{"formula": "clean Al(111)", "case": "Ni atom (in C3NiO3; bonded to 3 C, and to 3 Al of the surface) of the adsorbed product of the step Ni(CO)4 → Ni(CO)3* + CO*, areal coverage of 0.91 per square nanometer", "xc": "r2SCAN ΔSCF on r2SCAN+rVV10 geometries", "remark": "not checked against measurements; the product may have lower forms; less sure for a transition metal in a compound", "work-function-corrected Ni 2p3/2 binding energy shift vs. Ni with 4 bonded C neighbours in Ni(CO)4 vapour (Φ of the adsorbate-free surface added) [eV]": -2.79, "initial-state Ni 2p3/2 binding energy shift (vs. Ni bound to 4 C in gaseous Ni(CO)4, work function of the adsorbate-free surface added) [eV]": -0.24, "final-state (FS) term of the Ni 2p3/2 CLS (ref. Ni bound to 4 C in Ni(CO)4 gas, adsorbate-free surface WF added) [eV]": -2.55}
{"formula": "germanium", "case": "defect pair of substitutional indium and substitutional aluminum (InGe–AlGe), spin state with total moment 1 μB for defect charge -1 and 0 μB for defect charge -2", "xc": "HSE06", "remark": "the pair isn't bound at some charges; such values missed their lab check", "emission FWHM at 0 K for electron capture in charge state -1 [eV]": 0.12, "luminescence band width at 0 K for capture of a hole by the defect with charge -2 [eV]": 0.10}
{"formula": "charge-compensated Gd/Si co-doped polar orthorhombic Hf0.5Zr0.5O2 (Pca2_1) with Gd on 12.5% and Si on 6.25% of cation sites and vacancies on 3.12% of O sites", "case": "stress-free, one Hf13Zr13Gd4Si2O62 SQS, monodomain, 1 = long axis, 3 = polarization direction with fluorite as the nonpolar reference", "xc": "PBEsol", "remark": "not checked against measurements; a more distorted form of the stress-free polar phase is lower", "elastic stiffness constant C11 [GPa]": 302, "elastic stiffness constant C22 [GPa]": 344, "elastic stiffness constant C33 [GPa]": 331, "elastic stiffness constant C23 [GPa]": 115, "elastic stiffness constant C13 [GPa]": 100, "elastic stiffness constant C12 [GPa]": 120}
{"formula": "the reaction W(C6H6)2(g) + 12/17 (CH3)3CNH2(g) → W(s) + 42/17 chd(g) + 6/17 N2(g)", "case": "chd: 1,3-cyclohexadiene", "xc": "r2SCAN+rVV10//rev-vdW-DF2", "remark": "this method missed its lab check, putting depositions too far uphill", "ZPE-uncorrected reaction energy (electronic energies only) [eV]": -0.20, "Gibbs free energy of reaction at 200 °C and 1 bar partial pressure of each gas [eV]": -1.17, "Gibbs free energy of reaction at 300 °C and 1 bar partial pressure of each gas [eV]": -1.36, "Gibbs free energy of reaction at 400 °C and 1 bar partial pressure of each gas [eV]": -1.55}
{"formula": "gaseous Al(hfac)", "case": "name: (hexafluoroacetylacetonato)aluminium", "xc": "G0W0@ωB97X-D3(BJ)//ωB97X-D3(BJ)", "remark": "not checked against measurements", "binding energy of occupied level 14, counted from the highest, with levels of like energy grouped [eV]": 18.0, "binding energy of occupied level 15, counted from the highest, with levels of like energy grouped [eV]": 19.2, "binding energy of occupied level 16, counted from the highest, with levels of like energy grouped [eV]": 19.5, "binding energy of occupied level 17, counted from the highest, with levels of like energy grouped [eV]": 20.9, "binding energy of occupied level 18, counted from the highest, with levels of like energy grouped [eV]": 21.7, "binding energy of occupied level 19, counted from the highest, with levels of like energy grouped [eV]": 22.6}
{"formula": "interstitial Sr in amorphous SiBCN containing 8% H", "case": "ground-state site in each structural model, averaged over models", "xc": "PBEsol on r2SCAN geometries", "remark": "not checked against measurements; the glass is a bond-switching model; the guest binds to a flaw of the glass in some cells; this method may prefer other sites; a charge between them is left out, as it didn't stay on the guest", "(0/+2) thermodynamic transition level above the valence band edge [eV]": 0.56}
{"formula": "Al4Sb3As", "sg": "P-43m, cubic", "case": "oxygen on the arsenic site (OAs), alloy with an ordered atomic arrangement", "xc": "r2SCAN+rVV10 with HSE06 band edges", "remark": "spin-orbit coupling matters here, and is left out; this method missed its lab check", "(-1/+1) thermodynamic transition level above the valence band edge [eV]": 0.79, "(-1/+1) thermodynamic transition level below the conduction band edge [eV]": 0.64}
{"formula": "amorphous indium gallium oxide with an atomic In:Ga ratio of 1:2", "case": "Ga atom (bonded to 5 O and 1 H; to 5 O without the defect; 1.95 Å from the defect) at interstitial H (charge -1; as H on metal; nearest metals Ga at 1.6 Å, Ga at 2.0 Å, Ga at 2.9 Å, Ga at 3.0 Å and In at 3.1 Å)", "xc": "r²SCAN", "remark": "not checked against measurements; a learned potential made the glass; usually not the lowest form at this charge; without the cell's charged background, about 0.2 eV higher per unit of positive charge; with the core hole its sign may differ", "Ga 1s binding energy shift without final-state effects, relative to the Ga average in the defect-free film [eV]": 0.15, "ΔE_B(Ga 1s, initial state) with respect to the same site in the defect-free cell [eV]": -0.11}
{"formula": "α-alumina", "case": "defect pair of an aluminum vacancy defect and zinc on the aluminum site (VAl–ZnAl), charge -2, spin 1, about C1 symmetry, nucleus: O with 2 Al at 1.85 to 1.90 Å and 1 Zn at 2.12 Å, 3.25 Å from the atom with the most spin", "xc": "HSE06", "isotropic part of the ¹⁷O hyperfine tensor [MHz]": -24.4, "¹⁷O anisotropic hfi parameter (A∥ − a)/2 [MHz]": -59.8, "oxygen-17 quadrupole coupling constant (QCC) [MHz]": -13.8, "η": 0.37, "Voronoi spin population of the atom [electrons]": 0.778, "net s-electron spin within the atom's projector augmented-wave sphere [electrons]": 0.012}
{"formula": "TaB2", "sg": "P6/mmm", "case": "interstitial C, most stable site, C taken from diamond", "xc": "PBEsol on rescaled r2SCAN geometries", "remark": "not checked against measurements; the real crystal is probably full of vacancies, unlike this ideal one", "dissolution energy neglecting zero-point vibrations [eV]": 5.71}
{"formula": "unimolecular decomposition TaCl4(NiPr2)⁻ → Cl + TaCl3(NiPr2)⁻ in vacuum", "xc": "ωB97M-V//ωB97X-D3(BJ)", "remark": "not checked against measurements; a ground state's spin is unsure; spin-contaminated", "energy change on dissociation at 0 K [eV]": 4.54}
{"formula": "O vacancy with 2 N in place of 2 O beside it near the interface of amorphous HfO2 on amorphous SiO2", "case": "within non-crystalline HfO2, 0.3 Å from interface no. 1", "xc": "HISS", "remark": "one site in one model; involves a charge at which two N have bonded as N2 or its anion; the defect moves or rebonds away from this site; an unsure charge correction; the same calculation in HSE06 missed its lab check", "ε(+6/+5) − E_VBM, a-HfO2 [eV]": 1.51, "ε(+5/+4) − E_VBM, a-HfO2 [eV]": 2.27}
{"formula": "HF attack on a GeH2(OH)-SeGeH3 cluster representing GeSe with Ge–Se bond rupture in aqueous medium", "case": "associative pathway, 3 additional explicit waters, etchant concentration 1 mol/L", "xc": "B3LYP-D4/C-PCM", "remark": "this method missed its lab check", "G(top) − G(bottom) at 25 °C for the two points that set the ωB97M-V barrier [kJ mol⁻¹]": 75.7}
{"formula": "subsurface interstitial P under the Al-terminated Al3Ti(110) surface", "case": "1.4 P atoms/nm², most stable site 2.15 to 5 Å deep", "xc": "rev-vdW-DF2", "remark": "metastable, as a structure with a displaced host atom lies over 1 eV lower", "P local vibrational mode (LVM) frequency, lowest of three, host frozen [1/cm]": 277, "middle of the three vibrational frequencies of P (host atoms fixed) [1/cm]": 290, "largest of the three phosphorus vibration frequencies in the rigid-lattice approximation [1/cm]": 334}
{"formula": "hydroxylated anatase TiO2(001) surface (4.7 terminal OH/nm²)", "case": "O atom (in C8H19O3Ti; bonded to H and Ti, and to Ti of the surface; donating an H bond to O) of the adsorbed product of the step O-Ti(OtBu)3* + H2O → O-Ti(OH)(OtBu)2* + tBuOH (earlier: Ti(OtBu)4 binds at O-H and loses OtBu as tBuOH), areal coverage of 0.78 per square nanometer", "xc": "r2SCAN ΔSCF on r2SCAN+rVV10 geometries", "remark": "its lab check passed, but had no case like this; the real surface's full reconstruction is left out; the product may have lower forms", "BE(O 1s) relative to E_vac of the surface prior to adsorption (single-line experimental calibration) [eV]": 536.91, "binding energy offset of the oxygen 1s photoemission peak from the substrate's own peak [eV]": 1.26, "initial-state term of ΔE_B(O 1s) relative to the substrate line [eV]": 0.18, "relaxation contribution to the O 1s chemical shift with respect to the substrate peak [eV]": 1.08}
{"formula": "clean Cu(111)", "case": "Cl atom (bonded to Si) of intact adsorbed SiCl3, areal coverage of 1.14 per square nanometer", "xc": "RPBE ΔSCF on r2SCAN+rVV10 geometries", "remark": "its lab check passed, but had no case like this", "Cl 2p3/2 core-level binding energy relative to E_F (calibrated against one experimental peak) [eV]": 199.07}